Q: What does r²SCAN+rVV10 give for the reaction Si-O + HCl → Si-Cl + H-O of one molecule with one Si-O bond in densified SiO2 glass (for cleavage of one 1.64 Å bond selected for a low transition-state energy, where the attacked Si has 4 O neighbors and the departing O has 2 Si neighbors, with an Si–O–Si angle of 133°) (remark: the glass is a bond-switching model; rough, as the saddle's unstable mode wasn't resolved; a higher saddle may lie on the way)?
A: The zero-point correction to the transition-state energy (relative to the free gas and the empty glass) is 0.06 eV.